Simulation summary

Task: estimate the rVV10 result for C4H8N2O2Se [P-1] (remark: doubtful).
Answer: electron effective mass m* 3.45 m0

Q: What does WC give for rhombohedral Cd3Zn2Se2Te3 [R3m] (+2.25% shear strain between [1-100] and [0001])?
A: The electron effective mass m* is 0.06 m0.

Q: What does DFT-PBEsol give for orthorhombic Y2HfO5 [Cmcm]?
A: The electron effective mass m* is 0.51 m0.

Q: What does DFT-r2SCAN give for Ca2BiNbO6 [C2/m]?
A: The electron effective mass m* is 0.50 m0.

Task: estimate the DFT-PBEsol result for CaMgTeSO8 [P3m1].
Answer: electron effective mass m* 0.54 m0

Task: estimate the WC result for tetragonal SnZrO3 [P4mm].
Answer: electron effective mass m* 0.35 m0

Q: What does DFT-PBEsol give for PbGeTeO6 [P-6c2]?
A: The electron effective mass m* is 0.40 m0.

Task: estimate the rVV10 result for triclinic C8H26Al2N4 [P-1] (+2% biaxial strain in the (001) plane, other dimensions held).
Answer: electron effective mass m* 1.22 m0